{"compound": "magnesium monoxide", "system": "platinum substituting for magnesium (Pt_Mg), charge -1, spin 1/2, about D4h symmetry, nucleus: Mg with 6 O at 1.99 to 2.12 Å, 4.23 Å from the atom with the most spin, mean of 4 alike", "method": "r²SCAN on HSE06 geometries", "remark": "the isotropic part lacks core polarization", "²⁵Mg isotropic hyperfine coupling constant [MHz]": -4.54, "anisotropic ²⁵Mg hyperfine coupling constant b (A∥ = a + 2b) [MHz]": -0.39}
{"compound": "HfZrO4", "space_group": "Pc", "system": "Mg on Hf's site next to interstitial H, polar orthorhombic phase, Hf and Zr in alternate (001) planes, charge 0, spin 1/2, about C1 symmetry, nucleus: Mg with 7 O at 2.06 to 2.36 Å and 1 H at 2.14 Å, part of the defect, 2.1 Å from the atom with the most spin", "method": "HSE06 hybrid DFT", "remark": "this charge is never the stable one; the isotropic part lacks core polarization", "²⁵Mg isotropic hyperfine coupling constant [MHz]": 2.85, "anisotropic ²⁵Mg hyperfine coupling constant b (A∥ = a + 2b) [MHz]": -0.25}
{"compound": "c-boron nitride", "system": "magnesium substituting for boron (Mg_B), charge +1, spin 1, about C3v symmetry, nucleus: Mg with 4 N at 1.82 to 1.85 Å, part of the defect, 1.85 Å from the atom with the most spin", "method": "PBEsol on HSE06 geometries", "remark": "probably depends on the cell's size; the isotropic part lacks core polarization", "²⁵Mg isotropic hyperfine coupling constant [MHz]": 3.12, "anisotropic ²⁵Mg hyperfine coupling constant b (A∥ = a + 2b) [MHz]": 1.03}
{"compound": "β-carborundum", "system": "magnesium substituting for silicon (Mg_Si), 3C polytype, charge 0, spin 1, about C3v symmetry, nucleus: Mg with 4 C at 2.04 to 2.14 Å, part of the defect, 2.13 Å from the atom with the most spin", "method": "r²SCAN on HSE06 geometries", "remark": "the isotropic part lacks core polarization", "²⁵Mg isotropic hyperfine coupling constant [MHz]": 5.78, "anisotropic ²⁵Mg hyperfine coupling constant b (A∥ = a + 2b) [MHz]": 1.67}
{"compound": "monoclinic hafnium(IV) oxide", "space_group": "P21/c", "system": "sulfur-magnesium pair (S_O–Mg_Hf), charge -1, spin 1/2, on the O site with 3 Hf at a mean 2.08 Å, about C1 symmetry, nucleus: Mg with 4 O at 1.95 to 2.21 Å and 1 S at 2.36 Å, part of the defect, 2.36 Å from the atom with the most spin", "method": "r²SCAN on HSE06 geometries", "remark": "this charge is never the stable one; the isotropic part lacks core polarization", "²⁵Mg isotropic hyperfine coupling constant [MHz]": -1.05, "anisotropic ²⁵Mg hyperfine coupling constant b (A∥ = a + 2b) [MHz]": -0.45}
{"compound": "aluminium nitride", "system": "magnesium-boron pair (Mg_Al–B_Al), charge 0, spin 1/2, about Cs symmetry, nucleus: Mg with 4 N at 2.02 to 2.12 Å, part of the defect, 3.08 Å from the atom with the most spin", "method": "DD-PBE0 on HSE06 geometries", "remark": "the isotropic part lacks core polarization", "²⁵Mg isotropic hyperfine coupling constant [MHz]": -0.01, "anisotropic ²⁵Mg hyperfine coupling constant b (A∥ = a + 2b) [MHz]": -0.11}